DFT results

[TM] MgNi2Si2 (I4/mmm): density of states within about 0.4 eV of the Fermi level = 0.483 states/eV per atom
[OFR2] Mg3Y4Sn (R-3m), Ag substituting for Mg (next to 3 Mg, 3 Sn and 8 Y), 1 in 12 (remark: doubtful: it includes the strain energy of another functional's geometry): substitution energy = -0.26 eV